Computed values

formula  symmetry  system  theory  remark  result
oxygen vacancy in amorphous indium–tin oxide (In:Sn atomic ratio 5:1)  -  18 sampled electron trap sites, EF at the CBM  r²SCAN  a learned potential made the glass; not checked against measurements  proportion of sites with equilibrium charge state +2 100 %
zinc-blende GaSb  F-43m  vacancy of Sb, charge -1, atom: Ga with 4 Sb at 2.64 to 2.67 Å, 5.2 Å from the defect  HSE06 ΔSCF on r²SCAN geometries  such values missed their lab check, which had only other elements; metastable, as the same atoms form a lower defect; one k-point can split like atoms by about 0.3 eV  change in gallium 2p binding energy from its perfect-crystal value -0.30 eV
gaseous CH2CN  -  name: cyanomethyl radical  binary-encounter-Bethe (BEB) theory on G0W0 levels//ωB97X-D3(BJ)  not checked against measurements  total EI cross section (100 eV) 5.78 Å²; total EI cross section (200 eV) 4.70 Å²; total EI cross section (500 eV) 2.80 Å²; total EI cross section (1000 eV) 1.71 Å²
V_O with added H near the a-ZrO2/a-Al2O3 interface  -  z = 0.6 Å into amorphous ZrO2, with z = 0 at interface 1  r²SCAN  one site in one model; a metastable level in HSE06; the passivant doesn't stay bonded at the defect; a nearby site is lower; a lower state of another sort isn't counted; includes a wider rearrangement of the stack; its depth differs with its charge; the same calculation in HSE06 missed its lab check  (+2/+1) charge transition level above the VBM of amorphous ZrO2 1.16 eV
amorphous-phase Ga2O3  -  O atom (bonded to 3 Ga; 3.61 Å from the defect) (the lower in coupling of 2 such) at interstitial H (charge -1; as a hydroxyl; nearest metals Ga at 2.3 Å, Ga at 2.5 Å, Ga at 2.7 Å, Ga at 2.8 Å and Ga at 3.0 Å)  r²SCAN  such values missed their lab check; a learned potential made the glass; metals trap two of the electrons; includes a lasting rearrangement of the glass  ¹⁷O quadrupole coupling constant (C_Q) 4.70 MHz; EFG asymmetry parameter η 0.82
non-crystalline In–Ga–Zn oxide with [In]:[Ga]:[Zn] = 1:3:2  -  Ga atom (bonded to 5 O; 3.35 Å from the defect) at an O vacancy holding two H (charge +2; as one H on metal and a hydroxyl; the missing O was bonded to 1 Ga and 3 Zn; nearest metals Zn at 1.8 Å, Zn at 1.9 Å, Ga at 2.2 Å, Zn at 2.9 Å and Ga at 3.3 Å)  LAK on r²SCAN geometries  such values missed their lab check; a learned potential made the glass; the sign means little, as η is near 1  gallium-71 quadrupolar coupling C_Q 7.8 MHz
CH3 on CO/Ir(111) at a precoverage of 7.8 CO/nm²  -  A = 1.03 nm²  rev-vdW-DF2  this method missed its lab check on clean surfaces; the layer rearranges into a higher form than its reference, and a lower one may exist  Ead (negative = bound) -1.79 eV; ΔE_ads relative to the clean surface (positive = weaker adsorption) 0.43 eV
sp²-bonded a-BN with one extra Mo atom  -  charge state +2, ground-state site in each structural model, averaged over models  r²SCAN  the glass is a bond-switching model  atoms-in-molecules (AIM) charge on Mo 1.45 e; N↑ − N↓ 2.7 μ_B
reaction Ni(acac)2(g) + CH3CH2OH(g) → Ni(s) + 2 Hacac(g) + CH2CHOH(g)  -  Hacac: acetylacetone (enol), acac: acetylacetonate  rev-vdW-DF2  this method missed its lab check, putting depositions too far uphill  reaction energy without zero-point or thermal corrections 0.73 eV; ΔG_rxn (200 °C, each gas at 1 bar) -0.28 eV; ΔG_rxn (300 °C, each gas at 1 bar) -0.47 eV; ΔG_rxn (400 °C, each gas at 1 bar) -0.65 eV
wurtzite GaN  P63mc  B on Ga's site next to Ca on Ga's site, charge 0, spin 1/2, about Cs symmetry, nucleus: Ga with 4 N at 1.92 to 2.02 Å, 5.25 Å from the atom with the most spin, mean of 2 alike  r²SCAN on HSE06 geometries  -  ⁶⁹Ga quadrupole coupling constant 17.6 MHz; net spin within the atom's Voronoi cell 0.000 electrons
unpassivated GaP(110) surface  -  etch step *Ga + *PH2 + HF(g) → *Ga-F + PH3(g) (HF turning PH2 into PH3; once the site has reacted with 2 HF), in-plane cell area of 1.25 nm²  r²SCAN+rVV10  -  zero-point vibrational energy (ZPVE) correction to the pre-reaction adsorption energy 0.04 eV; zero-point vibrational energy (ZPVE) correction to the reaction energy, with reactants and products at infinite separation -0.06 eV
adsorbed CH3C(CH2)CH3 on θ-CuAl2(101) with mixed Al/Cu termination  -  -  r²SCAN+rVV10//rev-vdW-DF2  the same calculation in rev-vdW-DF2 missed its lab check on binding energies  harmonic free energy of adsorption at 10 Pa and 200 °C 0.58 eV; harmonic free energy of adsorption at 10 Pa and 300 °C 0.80 eV; harmonic free energy of adsorption at 10 Pa and 400 °C 1.03 eV
rhombohedral lanthanum aluminate  R-3c, no. 167  gallium hopping between interstitial positions, path: the lowest for long-range travel, charge +1  HSE06  rough, as the host's stress is far from linear; a rival form or path lies close; not checked against measurements  ΔP_min, lowest principal value of the transition-state elastic dipole tensor less the orientational average of the ground-state one (P > 0 for expansion) -3.5 eV; middle eigenvalue of ΔP = P_saddle − ⟨P_ground state⟩, with ⟨ ⟩ the average over orientations (positive for lattice expansion) -0.7 eV; largest principal value of the saddle-point elastic dipole tensor relative to the orientationally averaged ground-state dipole tensor (positive for lattice expansion) 22.3 eV
non-crystalline In–Ga–Zn oxide with [In]:[Ga]:[Zn] = 3:1:2  -  O atom (bonded to 1 In and 3 Zn; 3.90 Å from the defect) at interstitial H (charge -1; as a hydroxyl; nearest metals Ga at 2.3 Å, Zn at 2.6 Å, In at 2.7 Å, Ga at 2.8 Å and In at 2.8 Å)  r²SCAN  such values missed their lab check; a learned potential made the glass; it may ionize in a larger cell; metals trap two of the electrons, and in HSE06 such forms are almost never as stable as charge +1  ¹⁷O quadrupole coupling constant (C_Q) 1.71 MHz; EFG asymmetry parameter η 0.32
Ga-Zn-O in the amorphous phase (Ga:Zn at. ratio 1:1)  -  O atom (bonded to 2 Ga and 1 Zn; 3.51 Å from the defect) at interstitial H (charge +1; as a hydroxyl; nearest metals Ga at 2.4 Å, Zn at 2.6 Å, Zn at 2.6 Å, Ga at 2.6 Å and Zn at 2.7 Å)  r²SCAN  not checked against measurements; a learned potential made the glass; without the cell's charged background, about 0.2 eV higher per unit of positive charge; with the core hole its sign may differ  ΔEB(O 1s, initial state) with respect to the pristine-film O average 0.28 eV; change in the atom's initial-state O 1s binding energy on introducing the defect 0.14 eV
non-crystalline In–Ga–Zn oxide with [In]:[Ga]:[Zn] = 3:1:1  -  O atom (bonded to 1 In, 1 Ga and 1 Zn; 3.80 Å from the defect) at an O vacancy holding one H (charge +1; as H on metal; the missing O was bonded to 2 In and 1 Ga; nearest metals Ga at 1.8 Å, In at 2.1 Å, In at 2.6 Å, In at 3.2 Å and In at 3.7 Å)  r²SCAN  such values missed their lab check; a learned potential made the glass; the sign means little, as η is near 1  ¹⁷O quadrupole coupling constant (C_Q) 5.16 MHz; EFG asymmetry parameter η 0.90
the reaction SiCl4* → SiCl3* + Cl* on Co/Si-terminated CoSi(100) precovered with 3.4 PF3 per nm²  -  1.17 nm² cell  RPBE//rev-vdW-DF2  DFT didn't follow the whole path; the reactant is unbound in this method, so this means little  Ea from the adsorbed reactant 0.98 eV
reaction Ni(cyclo[CCHCHCHCH])* → Ni* + cyclo[CCHCHCHCH]* on Ni/Si-terminated NiSi(010) (axes b < a < c)  -  -  harmonic transition-state theory on RPBE//rev-vdW-DF2  the saddle has no imaginary mode on a rigid slab  log10 kf(200 °C) in s⁻¹ 6.8; log10 kf(300 °C) in s⁻¹ 7.9; log10 kf(400 °C) in s⁻¹ 8.6; common logarithm of the rate constant of the back reaction in s⁻¹ per site, at 300 °C and unit coverages 7.7
hexagonal silicon carbide  P63mc, no. 186  N_Si at the Si core of the vacancy-type Frank partial dislocation, 4H polytype, b = 1/4[0001], line direction ⟨11-20⟩, fault plane (0001), lowest-energy core found, one defect every 12.3 Å along the line  HSE06 on r²SCAN geometries  the same calculation in r2SCAN missed its lab check in Si; the core shifts or is rebuilt, so it depends on the defects' spacing  binding energy to the dislocation in charge state +1 (positive = attractive) 5.55 eV; binding energy to the dislocation in charge state 0 (positive = attractive) 5.76 eV
ordered Hf0.5Zr0.5O2  Pc, no. 7  N_i defect, total magnetic moment 0 μB for q = -1 and 1 μB for q = -2  DD-r²SCAN  one charge is never the lowest (negative U); the host also self-traps holes; such barriers missed their lab check, and real ones can be far lower  ΔEb for hole capture, q = -2 (classical, from potential energy curves along the configuration coordinate) 0.38 eV
bare Si(001)-2×1  -  band of the bend of SiH bonded to three Si (2 modes per cell) at the reacting site after the step SiHCl3(g) → SiCl3* + H* (at the two atoms of one dimer (bare Si and bare Si)), simulation cell of 2.4 nm²  r²SCAN+rVV10  not checked against measurements; the product may have lower forms  IR band intensity per simulation cell (electric field along the surface normal) 2.1 km/mol
the aqueous equilibrium [MoO(OH)3(H2O)] + C2H8O7P2 ⇌ [MoO(C2H6O7P2)(OH)(H2O)2] + H2O  -  ligand, in any protonation state: 1-hydroxyethane-1,1-diphosphonate  PBE0-D3(BJ)/SMD//B3LYP-D4 with 12 explicit outer waters  not checked against measurements, and ωB97M-V/SMD's mean absolute error on binding constants is 2.5 log units  decimal logarithm of the equilibrium constant K at 25 °C 6.5
titanium-doped ZrO2, antipolar orthorhombic phase (Pbca), dopant concentration 12.5% of cation sites  -  Zr28Ti4O64 SQS supercell, one configuration, matched to the polar phase's (001) plane at 0% biaxial strain, own lowest-energy orientation  PBEsol  not checked against measurements  energy relative to the polar orthorhombic Pca2_1 film -3.6 meV per formula unit
non-crystalline In–Ga–Zn oxide with [In]:[Ga]:[Zn] = 1:1:2  -  O atom (bonded to 1 In and 2 Zn; 2.48 Å from the defect) at an O vacancy (charge +2; the missing O was bonded to 2 In and 2 Zn; nearest metals Zn at 2.3 Å, In at 2.3 Å, In at 2.4 Å, Zn at 2.9 Å and Zn at 3.2 Å)  HSE06 on r²SCAN geometries  such values missed their lab check; a learned potential made the glass; includes a lasting rearrangement of the glass  ¹⁷O quadrupole coupling constant (C_Q) -4.52 MHz
the second intermediate in the aqueous cleavage of the Si-O bond of Si(OSiH3)F2-OSiH3 (a cluster model of SiO2) by HF2⁻  -  2 further explicit waters, etchant at 1 mol/L, associative path; at this point: adduct  B3LYP-D4/C-PCM  -  silicon–oxygen separation along the bond to the leaving group 1.789 angstrom
interstitial O near the interface of amorphous HfO2 on amorphous In2O3  -  5.0 Å into the amorphous In2O3 from interface 2, bonded to 2 In + 1 O at charge +2, bonded to 3 In at charge -2  HSE06  one site in one model; the defect moves or rebonds away from this site; its depth differs with its charge  M_tot (spin) for charge state +1 1 μ_B; distance from the O atom to its nearest bonded neighbor, In, in the +1 charge state 2.042 angstrom; net atomic charge on the O atom from IAO population analysis, charge state +1 -0.85 e; peak single-atom spin from Hirshfeld population analysis, on O, in the +1 charge state 0.57 μ_B
ferroelectric o-phase (Pca21) HfO2 (001) layer between two grounded Ti-terminated TiN (111) contacts  -  8 cation planes thick, rock-salt TiN strained to fit the film, abrupt single-domain model, polarization counted from cubic fluorite, with 1/2 O removed for each outermost cation at its top interface, polarized away from the top interface  r²SCAN+rVV10  not checked against measurements  change in electron barrier height at the top interface relative to the stoichiometric interface 0.11 eV
monoclinic ordered Ga0.125Al0.875N  Cm, no. 8  Nb_Al defect, ordered compound, not a random alloy, Wyckoff site 4b, 4 × N at d_avg = 1.89 Å  r²SCAN with HSE06 band edges  less sure for a partly filled d or f shell; a charge may not be stable; the host's gap may be too narrow  E(0/-1) - E_VBM 5.18 eV; E_CBM - E(0/-1) 0.04 eV
an O vacancy with added F near the interface of Al2O3 on In-terminated InP(001)  -  0.1 Å into the amorphous Al2O3 from interface 1, the upper cation-terminated (001) face of InP against Al2O3  HSE06  one site in one model; includes a wider rearrangement of the stack; not checked against measurements  fluorine binding energy relative to the interstitial 5.8 Å inside amorphous Al2O3, with the Fermi level at the middle of the InP band gap (positive if bound) 2.93 eV; F dissociation energy to an interstitial site 5.8 Å into a-Al2O3, EF at the InP CBM (positive if bound) 1.61 eV
reaction H2O* → OH* + H* on Ru(0001) precovered with 1.3 COD per nm²  -  1.59 nm² cell, cod: 1,5-cyclooctadiene  harmonic transition-state theory on RPBE//rev-vdW-DF2  any barrier to entering the layer is left out  decadic logarithm of the reactive sticking coefficient at 300 °C in the absence of blocking by the layer -7.3
In-Zn-O in the amorphous phase (In:Zn at. ratio 1:5)  -  Zn atom (bonded to 4 O; 2.73 Å from the defect) at interstitial H (charge -1; as a hydroxyl; nearest metals Zn at 2.4 Å, Zn at 2.4 Å, Zn at 2.4 Å, Zn at 2.6 Å and Zn at 2.7 Å)  LAK on r²SCAN geometries  such values missed their lab check; a learned potential made the glass; metals trap two of the electrons, and in HSE06 such forms are almost never as stable as charge +1; includes a lasting rearrangement of the glass  ⁶⁷Zn NQCC (C_Q) -12.0 MHz
wet step in which aqueous HF2⁻ breaks the Sn-O bond of Sn(OH)3-OSn(OH)2CH3 (tin-oxo resist cluster model)  -  3 additional explicit H₂O, etchant at 1 mol L⁻¹, path starting with binding of the new group at the metal center  ωB97M-V/SMD//B3LYP-D4  this method missed its lab check; includes the metal's uptake of water; the metal may hold too few waters; forms with a further bridge, which can be much lower, were left out  Gibbs free energy of the reactant complex relative to the separated reactants at 25 °C -35.7 kJ/mol; Gibbs energy of activation Δ‡G for TS1 measured from the isolated reactants (formation of the Sn-F bond, 25 °C) -17.2 kJ/mol; relative free energy ΔG of IM1 at 25 °C (bond still intact, new ligand other than water at the metal centre, separated reactants taken as zero) -78.9 kJ/mol; Gibbs free energy of TS2 (Sn–F bond formation) relative to the separated reactants at 25 °C -39.9 kJ/mol; relative Gibbs energy ΔG of INT2 (bond uncleaved, incoming non-water group bound to the metal, 25 °C, separated reactants as zero) -99.2 kJ/mol; G_rel of the 3rd TS (Sn-O bond-breaking step, T = 25 °C, zero at isolated reactants) -56.4 kJ/mol